* reaction Ru(hfac)2(CO)2* → Ru(CF3C(O)CC(CF3)O)(hfac)(CO)2* + H* on Ru(0001) precovered with 5.0 H per nm², 1.59 nm² cell, hfac: hexafluoroacetylacetonate: optB88-vdW//rev-vdW-DF2 (remark: the same calculation in rev-vdW-DF2 missed its lab check on clean surfaces' barriers; the search may have missed a lower arrangement of the layer; any barrier to entering the layer is left out) apparent activation barrier, referenced to the gas-phase reactant -2.29 eV
* the reaction HI* → H* + I* on Mo(110) precovered with 2.9 (CH3)3CN per nm², 1.75 nm² cell: optB88-vdW//rev-vdW-DF2 (remark: the same calculation in rev-vdW-DF2 missed its lab check on clean surfaces' barriers; any barrier to entering the layer is left out; the saddle is mainly another motion than the bond's breaking) apparent activation barrier, referenced to the gas-phase reactant -0.53 eV
* HCHO* → CH2* + O* on Ir(111) already carrying 2.9 × 10¹⁴ PF3/cm², in-plane cell area 1.03 nm²: r²SCAN+rVV10//rev-vdW-DF2 (remark: the same calculation in rev-vdW-DF2 missed its lab check on clean surfaces' barriers; any barrier to entering the layer is left out) apparent activation barrier, referenced to the gas-phase reactant -0.23 eV
* reaction Rh(MeCp)(chd)* → Rh(MeCp)* + chd* on Rh(111) precovered with 7.6 O per nm², 1.57 nm² cell, chd: 1,3-cyclohexadiene: RPBE//rev-vdW-DF2 (remark: the layer has a lower arrangement that the search missed; the search may have missed a lower arrangement of the layer; any barrier to entering the layer is left out; DFT didn't follow the whole path) apparent activation barrier, referenced to the gas-phase reactant 1.44 eV